{"compound": "Mn3W gate electrode on a-Al2O3", "method": "r2SCAN with HSE06 band edges", "remark": "a learned potential made the glass; doubtful", "hole barrier [eV]": 4.187}
{"compound": "β-AlGaO3/β-(Al0.75Ga0.25)2O3 heterojunction, coherently strained to (001)-oriented β-(Al0.75Ga0.25)2O3", "method": "a dielectric-dependent hybrid + spin-orbit coupling", "electron barrier from the first layer into the second [eV]": 0.403, "calculated first layer's gap [eV]": 6.473, "calculated second layer's gap [eV]": 7.041}
{"compound": "a-Ta0.7Si0.3O2.35/InGaAs2 gate stack", "method": "r2SCAN with hybrid band edges", "remark": "a learned potential made the glass; this method failed its lab check", "electron barrier [eV]": 2.303, "hole barrier [eV]": 3.362}
{"compound": "substitutional Al on Ge or Si sites at the Si0.5Ge0.5/Si(110) interface", "system": "areal density 1.19 × 10¹⁴ cm⁻²", "method": "r2SCAN meta-GGA", "remark": "the alloy is an ordered stand-in", "energy relative to the main interface site (in place of Si, in the second atomic layer of Si0.5Ge0.5) [eV]": 0.00, "energy relative to the main interface site (in place of Ge, in the second atomic layer of Si0.5Ge0.5) [eV]": 0.02, "energy relative to the main interface site (in place of Ge, in the interior of Si0.5Ge0.5) [eV]": -0.02, "energy relative to the main interface site (in place of Si, in the interior of Si0.5Ge0.5) [eV]": -0.04}
{"compound": "Pd3Sn deposited on Si (110)", "method": "r2SCAN meta-GGA", "interface energy [J/m²]": 0.02}
{"compound": "Fm-3m LaBi(100) on P63/mmc WSe2(0001)", "method": "r2SCAN+rVV10", "shortest distance across [Å]": 3.40, "interface dipole [eV]": -0.16}
{"compound": "orthorhombic Rb2PtS2 (011) covered by rock-salt MgO (100)", "method": "r2SCAN+rVV10", "work of separation [J/m²]": 0.38, "shortest distance across [Å]": 2.94, "interface dipole [eV]": 0.84}
{"compound": "Sb in place of As at the interface of Al(001) on GaAs(001), ending in As", "system": "1.56×10¹⁴ per cm²", "method": "HSE06 hybrid DFT", "remark": "an idealized interface; the same calculation in r2SCAN failed its lab check on Si and Ge", "electron barrier [eV]": 0.69, "hole barrier [eV]": 0.66}
{"compound": "VN deposited on GaN (000-1)", "method": "r2SCAN with HSE06 band edges", "remark": "this method failed its lab check", "electron barrier [eV]": 0.85, "hole barrier [eV]": 2.31}
{"compound": "rhombohedral CaSnF6 (01-12) covered by antifluorite Na2Te (111)", "method": "r2SCAN+rVV10", "work of separation [J/m²]": 0.27, "shortest distance across [Å]": 2.16, "interface dipole [eV]": -0.17}
{"compound": "ZrBi deposited on AlN (0001)", "method": "r2SCAN with HSE06 band edges", "remark": "this method failed its lab check", "electron barrier [eV]": 2.15, "hole barrier [eV]": 3.46}
{"compound": "ML WSSe (Se side down)/PdTe2 interface", "method": "r2SCAN+rVV10 with HSE06 band edges", "remark": "this method failed a lab check: a barrier's change between two contacts, against spectra", "electron barrier [eV]": 1.365, "hole barrier [eV]": 0.565}
{"compound": "Sm deposited on AlN (0001)", "method": "r2SCAN meta-GGA", "interface energy [J/m²]": 0.27}
{"compound": "1L-WSSe/1L-HfS2", "method": "r2SCAN+rVV10", "binding energy [meV/Å²]": 15.86, "spacing [Å]": 3.451, "interface dipole [eV]": -0.071}
{"compound": "CdMgSe (Cd fraction 0.8125)/ZnCdSe (Zn fraction 0.125) heterojunction, coherently strained to (001)-oriented ZnTe", "method": "HSE06 + spin-orbit coupling", "electron barrier from the first layer into the second [eV]": -0.151, "hole barrier from the first layer into the second [eV]": -0.159, "calculated first layer's gap [eV]": 1.740, "calculated second layer's gap [eV]": 1.431}
{"compound": "Ta3Ti on amorphous ZrO2", "method": "r2SCAN meta-GGA", "remark": "a learned potential made the glass; this method failed a lab check: effective work function on HfO₂", "effective work function [eV]": 3.833}
{"compound": "GaAs/GaAsSb (Sb fraction 0.1875) heterojunction, coherently strained to (110)-oriented GaAs", "method": "HSE06 + spin-orbit coupling", "electron barrier from the first layer into the second [eV]": 0.053, "hole barrier from the first layer into the second [eV]": -0.316, "calculated first layer's gap [eV]": 1.304, "calculated second layer's gap [eV]": 1.042}
{"compound": "a-AlNdO3/4H-SiC gate stack", "method": "r2SCAN with hybrid band edges", "remark": "a learned potential made the glass; this method failed a lab check: barrier for electrons; 4f levels left out", "electron barrier [eV]": 0.824}
{"compound": "largely disordered Ba3Hf gate electrode on a-HfO2, with 4.5 O/nm² at the interface", "method": "r2SCAN meta-GGA", "remark": "a learned potential made the glass; this method failed its lab check", "effective work function [eV]": 3.519}
{"compound": "cubic Si (111) covered by hexagonal Pt2B (0001)", "method": "r2SCAN+rVV10", "shortest distance across [Å]": 2.37}
{"compound": "NiGa deposited on Si (111)", "method": "r2SCAN with HSE06 band edges", "remark": "this method failed its lab check", "electron barrier [eV]": 0.57, "hole barrier [eV]": 0.55}
{"compound": "P21/c La2Si2O7(001) on P-3m1 CaZn2P2(0001)", "method": "r2SCAN+rVV10", "work of separation [J/m²]": 0.79, "shortest distance across [Å]": 1.98, "interface dipole [eV]": -1.08}
{"compound": "fluorite-type NiSi2 (111) covered by orthorhombic YF3 (101)", "method": "r2SCAN+rVV10", "remark": "this method missed its lab check", "static permittivity of the film's bulk crystal along the normal": 11.8, "electronic permittivity of the film's bulk crystal along the normal": 2.56}
{"compound": "tetragonal CuMnAs (001) covered by orthorhombic Co2Si (001)", "method": "r2SCAN+rVV10", "shortest distance across [Å]": 2.25}